Calculated properties

At the HISS level, CoCu3 [Cmcm] (spins up-up-down-down) shows a calculated energy gap of 0.00 eV.

At the PBEsol level, zircon-type GdVO4 (-0.75% equibiaxial strain in (100)) shows a calculated energy gap of 2.90 eV.

According to HSE06, La3Ir7Pd2 [R-3m] has a calculated energy gap of 0.00 eV.

At the PBEsol+DMFT level, Ti3CrC4 [R-3m] shows a calculated energy gap of 0.00 eV.

At the PBEsol+DMFT level, CoP2O6 [No. 162] (remark: not the ground state) shows a calculated energy gap of 5.03 eV.

At the r2SCAN level, 4H-Ge ([11-20]–[1-100] shear strain: +3%) (remark: doubtful: the gap is so narrow that the bands may be crossed or inverted) shows a calculated energy gap of 0.10 eV.

At the rev-vdW-DF2 level, TiMn2Te6 [No. 164] shows a calculated energy gap of 0.00 eV.

At the HSE06 level, Ba4Ru2SO7 [No. 12] (remark: doubtful: a missing or small moment may come from starting with too little spin, or none) shows a calculated energy gap of 0.00 eV.

According to HSE06, Ba3Tb2O5Cl2 [No. 139] (+2.4% biaxial strain in (110), no Poisson relaxation) (remark: doubtful: the k-points may have missed a band edge, or a crossing of bands) has a calculated energy gap of 3.78 eV.

According to MGGAC, YUO4 [No. 123] (+0.8% equibiaxial strain in (001)) (remark: doubtful) has a calculated energy gap of 0.00 eV.

At the rMS-RPBEl level, MnFe2Pd2Ni7 [No. 25] (+3% equibiaxial strain in (001)) shows a calculated energy gap of 0.00 eV.

At the r2SCAN level, TiZnSn [No. 194] (constrained to the TiZnAl lattice) shows a calculated energy gap of 0.00 eV.

According to r2SCAN, Nb4GaC2 [R-3m] (+1% uniaxial strain along [11-20]) has a calculated energy gap of 0.00 eV.

According to HSE06, RuW3C2N2 [P3m1] has a calculated energy gap of 0.00 eV.

At the PBEsol level, Ge2C3 [No. 12] (constrained to the Si2C3 lattice) shows a calculated energy gap of 0.16 eV.

At the GW (G0W0@r2SCAN) level, InAlB2N4 [P3m1] shows a calculated energy gap of 2.11 eV.